Crystal	System	Method	Remark	+5/+4 trap level above the valence band edge of amorphous La₂O₃ [eV]
oxygen-vacancy–nitrogen complex near the interface of an amorphous La₂O₃ film on amorphous SiO₂	d_int = 1.8 Å (in a-La₂O₃, from interface #1)	HISS	one site in one model; the passivant doesn't stay bonded at the defect; the defect moves or rebonds away from this site; includes a wider rearrangement of the stack; an unsure charge correction; its depth differs with its charge; the same calculation in HSE06 missed its lab check	2.50